Simulation summary

Q: What does r²SCAN0 give for RbErO2 (space group R-3m)?
A: The mass per unit volume is 7.21 g/cm^3.

Task: estimate the r²SCAN result for a (001)-oriented surface of Y3Ni2B2N3 (space group I4/mmm) (spin-paired calculation).
Answer: surface energy γ 1.20 J/m2

Task: estimate the r²SCAN result for Pr8Ni4O17 (space group C2).
Answer: modulus of rigidity (G) 73 GPa and Young's modulus 192 GPa

Q: What does r²SCAN give for KBa4Bi3O (space group I4/mcm)?
A: The K_0 is 25 GPa.

Task: estimate the Boltzmann transport with scattering in proportion to the density of states (r²SCAN's bands fitted to HSE06's, with spin-orbit coupling) result for KCuCl4 (space group I4/mcm) (temperature: 300, bands: hse06, doping: 19).
Answer: n-type Seebeck coefficient S (10¹⁹ cm⁻³, 300 K, DOS-proportional scattering) -370 uV/K and Seebeck coefficient α at n_h = 10¹⁹ cm⁻³ and T = 300 K with relaxation time τ ∝ 1/DOS 464 uV/K

Q: What does Boltzmann equation in r²SCAN+rVV10 give for K2Na2Sn2Sb2IBr (space group R3m) (temperature: 300)?
A: The r2SCAN BTE lattice thermal conductivity at 300 K, averaged over x, y and z is 1.02 W/m-K, the r2SCAN BTE phonon thermal conductivity κ_ph in the direction of poorest heat conduction at 300 K is 0.66 W/m-K, the max-to-min anisotropy ratio of the phonon thermal conductivity at 300 K from r²SCAN BTE calculations is 1.81, the ⟨Γ/ω⟩ (phonon BTE, r2SCAN, 300 K) is 4.31 % and the r2SCAN BTE coherent share of κ_lat at 300 K is 12.90 %.

Task: estimate the r²SCAN result for Sc3MgRu4 (space group Im-3m) (remark: the magnetic order is undecided).
Answer: net magnetization 0.11 μB per atom

Q: What does r²SCAN give for CaHfSb (space group P4/nmm)?
A: The atomic volume is 26.1 A^3/atom.

Q: What does r²SCAN give for Na2Sn2O3 (space group I213)?
A: The theoretical band gap is 0.44 eV.

Q: What does PBEsol give for Ta4NiC4 (space group I4/m)?
A: The net magnetization is 0.00 μB per atom.

Task: estimate the HSE06 result for Na2Li2Ca8BiSb3O4 (space group Pmmm) (carriers: both).
Answer: smallest HSE06 direct gap between the top two valence bands near the band edge 0.24 eV and HSE06 mean effective mass m* of the heavier charge carrier 0.20 m_e

Task: estimate the r²SCAN result for sodium niobium oxide (space group Pc).
Answer: modulus of rigidity (G) 50 GPa and Young's modulus 131 GPa

Task: estimate the r²SCAN+D4 result for Ir3SbTe2 (space group P-3m1).
Answer: net magnetization 0.00 μB per atom

Q: What does r²SCAN+rVV10 give for CsPbSb (space group P63mc)?
A: The theoretical band gap is 0.62 eV.

Q: What does r²SCAN give for Be2PdO3 (space group P42/mmc)?
A: The electronic dielectric permittivity ε_el (r2SCAN meta-GGA) is 4.97.

Q: What does r²SCAN give for Rb3Zn4As4Br (space group P4/mmm)?
A: The atomic volume is 25.9 A^3/atom.

Q: What does r²SCAN give for TbScGeSiH2 (space group Amm2)?
A: The ρ_ph(300 K) along the best-conducting direction (r2SCAN) is 19.57 uOhm cm, the resistivity anisotropy ρ_max/ρ_min (r2SCAN) is 2.09, the ρ_ph(77 K) from Ziman's formula with r2SCAN is 3.77 uOhm cm, the relative temperature coefficient of the electron-phonon resistivity, d(ln ρ)/dT, at 300 K is 0.420 % per K, the r2SCAN Drude scattering time τ at 300 K is 16.3 fs and the unscreened plasma frequency ω_p from the r²SCAN functional is 3.27 eV.

Q: What does DD-r²SCANH with spin-orbit coupling give for CdGa4ON4 (space group P63mc)?
A: The lowest direct band-to-band transition energy minus band gap in DD-r2SCANH is 0.00 eV.

Task: estimate the an independent-particle absorption spectrum (r²SCAN+rVV10, shifted to HSE06's gap) result for K3Cu3SeS2 (space group Cmcm).
Answer: theoretical absorption onset relative to the band gap 0.01 eV, optical birefringence at 589 nm 0.536 and refractive index at 589 nm 2.46

Task: estimate the HSE06 result for BiMgSbTeO8 (space group C2).
Answer: theoretical lowest direct bandgap 3.50 eV

Task: estimate the r²SCAN result for LiBaMgGaGeN4 (space group P2/m).
Answer: modulus of rigidity (G) 70 GPa and Young's modulus 173 GPa

Task: estimate the r²SCAN result for LaInSb2 (space group Pnma).
Answer: K_0 55 GPa

Task: estimate the Boltzmann equation in r²SCAN result for Ba6ThO8 (space group Fm-3m) (temperature: 300).
Answer: r2SCAN BTE lattice thermal conductivity at 300 K, averaged over x, y and z 1.61 W/m-K, r2SCAN BTE phonon thermal conductivity κ_ph in the direction of poorest heat conduction at 300 K 1.61 W/m-K, max-to-min anisotropy ratio of the phonon thermal conductivity at 300 K from r²SCAN BTE calculations 1.00, mode-averaged phonon linewidth normalized by frequency at 300 K with the r2SCAN meta-GGA 7.9 % and r2SCAN coherence fraction κ_C/(κ_P + κ_C) at 300 K 24 %

Q: What does r²SCAN give for LiHf2N3 (space group Immm)?
A: The atomic volume is 11.3 A^3/atom.

Task: estimate the r²SCAN result for Ti3N5 (space group P4/mmm).
Answer: highest zone-centre vibrational wavenumber excluding the longitudinal-optical (LO) shift 2090 1/cm, min. optical phonon freq. 160 1/cm and root-mean-square vibrational frequency 565 1/cm

Q: What does r²SCAN give for Ni2BeGa (space group Fm-3m)?
A: The mass per unit volume is 7.78 g/cm^3, the energy above the convex hull of competing phases is 60 meV per atom, the E_coh is 4.36 eV per atom and the density of states at the Fermi energy is 0.51 per eV per atom.

Q: What does r²SCAN give for A-type scandium(III) oxide?
A: The theoretical band gap is 3.94 eV.
As measured, Sc2O3 (cubic, Ia-3) has a band gap of 6.0 eV.

Task: estimate the r²SCAN result for Cs4Cu10Au5 (space group P4/n).
Answer: net magnetization 0.00 μB per atom

Q: What does r²SCAN+D4 give for a (20-25)-oriented surface of WMo6 (space group R-3m)?
A: The work function Φ is 3.95 eV.

Q: What does r²SCAN give for Ta4WSi3 (space group I4/mcm)?
A: The mass per unit volume is 13.31 g/cm^3, the energy above the convex hull of competing phases is 4 meV per atom, the E_coh is 7.30 eV per atom and the density of states at the Fermi energy is 0.50 per eV per atom.

Q: What does r²SCAN give for calcium metaborate (space group P21/c)?
A: The net magnetization is 0.00 μB per atom.

Task: estimate the Boltzmann equation in r²SCAN+U, with K's mass set to 87.6 result for KNi2CoO6 (space group Cmcm) (temperature: 300, mass of: K, mass: 87.6).
Answer: orientation-averaged phonon thermal conductivity at 300 K from the Boltzmann transport equation using r²SCAN+U and a modified mass for one element 42.53 W/m-K, maximum directional κ_lat at T = 300 K from the phonon BTE with r²SCAN+U force constants and an artificial mass for one element 68.10 W/m-K, lattice thermal conductivity along the least conductive direction at 300 K (BTE, r2SCAN+U, atomic mass of one element modified) 1.48 W/m-K, lattice thermal conductivity anisotropy ratio κ_max/κ_min at 300 K (BTE, r2SCAN+U, one element's mass changed) 46.13, average κ_L without isotope scattering at 300 K (r2SCAN+U BTE, one element's mass changed) 46.49 W/m-K and average frequency-normalised phonon broadening at 300 K from Boltzmann transport in r2SCAN+U with a modified mass for one element 0.67 %